Simulation summary

crystal & symmetry & theory & avg. distance from Na to its 3 NNs [Å] \\
\hline
ordered K$_{0.5}$Na$_{1.5}$O & Imma, No. 74 & HSE06 & 2.327 \\